Computed values

Cl6 Li2 Te1 [P-31m], P-31m configuration, 33% heteroatomic pairs by DFT-LDA → energy difference ΔE with respect to the P-31m arrangement having 67% dissimilar-atom pairs 324.4 meV per atom
Fe1 O6 Sb2 [P-31m], P-31m configuration, 33% heteroatomic pairs by DFT (PBEsol) (remark: doubtful) → energy difference ΔE with respect to the P-31m arrangement having 67% dissimilar-atom pairs -8.507 meV per atom